Simulation summary

the study of adsorption in HSE06 (starting from r2SCAN+rVV10's structures) gives the (0001) surface of Sb2Te2S (R-3m) a CO adsorption energy (HSE06) of 0.01 eV.
r2SCAN+rVV10 gives orthorhombic InAsTe (Pnma) a crystallographic density D<sub>x</sub> of 5.79 g/cm^3, a decomposition energy (negative if stable) of 70 meV per atom and a cohesive energy of the solid of 2.97 eV per atom. In the lab, InAsTe (cubic) shows a density of 6.1 g/cm³ (calculated from lattice parameter, X-ray diffraction).
HSE06 predicts that tetragonal MgHgSe<sub>2</sub> (P-4m2) has a calculated electronic band gap of 1.51 eV.
r2SCAN gives a chalcopyrite AgGaSe<sub>2</sub>(110) slab (remark: on (110), C next to Ga, H to Ga and Se) an energy barrier for CH<sub>4</sub> dissociation from the molecularly adsorbed state (r²SCAN) of 1.85 eV, an activation barrier E<sub>a</sub> for dissociative adsorption of CH<sub>4</sub>(g) calculated with the r2SCAN functional of 1.764 eV and a DFT-r2SCAN transition-state energy for bond cleavage in CH<sub>4</sub> of 1.76 eV.
HSE06+D3 predicts that Rb2Cd3SnP4 (Cm) has an enthalpy of formation of -0.32 eV per atom.
r2SCAN gives Lu2TiO5 (Cmcm) an energy of the self-trapped electron level below the conduction band edge of 1.69 eV, an E<sub>ST</sub> (electron) of 0.75 eV and an electron self-trapping energy at a metal or metalloid site of 0.75 eV.
HSE06 gives monoclinic RuSbS (P2<sub>1</sub>/c) a calculated smallest valence-to-conduction band separation at the same k-point of 1.72 eV.
PBE0 predicts that hexagonal Mg<sub>3</sub>BN<sub>3</sub> has a calculated smallest valence-to-conduction band separation at the same k-point of 3.30 eV, a crystallographic density D<sub>x</sub> of 2.41 g/cm^3 and a decomposition energy (negative if stable) of 36 meV per atom. In the lab, it shows a density of 2.39 g/cm³ (hexagonal, Mg3BN3(I), low-pressure phase).